Computed values

| Formula | Symmetry | System | Method | Remark | Fermi contact term for ⁶⁹Ga [MHz] | b(⁶⁹Ga) (axial hf term, A∥ = a + 2b) [MHz] |
|---|---|---|---|---|---|---|
| β-Ga2O3 | #12 | S_O-N_O, charge 0, spin 1/2, on the O site with 3 Ga at a mean 1.91 Å and the O site with 3 Ga at a mean 1.87 Å, about C1 symmetry, nucleus: Ga with 1 N at 1.94 Å and 5 O at 1.95 to 2.14 Å, 1.94 Å from the atom with the most spin | r²SCAN on HSE06 geometries | this charge is never the stable one; the isotropic part lacks core polarization; in a test radical the isotropic part was over 25% off the all-electron value | -116 | 1.87 |
| wurtzite GaN | P63mc | Mn on Ga's site next to O on N's site, charge 0, spin 5/2, about Cs symmetry, nucleus: Ga with 4 N at 1.92 to 1.96 Å, 3.17 Å from the atom with the most spin, mean of 2 alike | HSE06 | the isotropic part lacks core polarization | 7.53 | 0.64 |
| zinc-blende GaAs | F-43m | interstitial Ta, charge +2, spin 3/2, about Td symmetry, nucleus: Ga with 4 As at 2.44 to 2.47 Å, 6.22 Å from the atom with the most spin, mean of 12 alike | DD-PBE0 on HSE06 geometries | the isotropic part lacks core polarization | 3.26 | 0.15 |